DFT results

Ce3YAg8In4 (Pm-3m); DFT (PBEsol); energy of formation -0.3 eV per atom
Ti3Ru2Fe (P4/mmm); SCAN+rVV10; energy of formation -0.7 eV per atom
FeRh2Pt (I-4m2); DFT (PBEsol); energy of formation -0.1 eV per atom
K2LiGaP2 (Ibam); DFT (PBEsol); energy of formation -0.6 eV per atom